DFT results

- amorphous phase of In-Ga-Zn-O with 1:1:4 cation stoichiometry, Zn atom (bonded to 4 O; 3.80 Å from the defect) at an O vacancy holding two H (charge 0; as two H on metals; the missing O was bonded to 2 Ga and 1 Zn; nearest metals Zn at 1.9 Å, Ga at 1.9 Å, Ga at 2.1 Å, Ga at 3.0 Å and Ga at 3.1 Å): DFT-r2SCAN (remark: not checked against measurements; a learned potential made the glass; includes a lasting rearrangement of the glass; with the core hole its sign may differ) initial-state Zn 1s binding-energy shift (relative to its element's mean in the defect-free film) -0.15 eV, initial-state Zn 1s binding-energy shift (relative to the same atom without the defect) -0.08 eV
- aminated (001) facet of monoclinic HfO2 with bridge sites occupied by NH2 at 3.8 groups/nm² and OH at 3.8 groups/nm², reaction O-H* + SiMe3(NMe2) → O-SiMe3* + HNMe2 (SiMe3(NMe2) = (dimethylamino)trimethylsilane), 1.06 nm² of surface per supercell: ωB97M-V//r2SCAN+rVV10 (remark: not checked against measurements; the slab has a lower form) reaction energy (from the separated reactants to the adsorbed products) -0.13 eV, reaction energy (from the separated reactants to the separated products) 0.30 eV, desorption energy of the gaseous product 0.44 eV